Ba2TiO2S2 (space group P21/m) by DFT (PBEsol) → volume 23 Å3/atom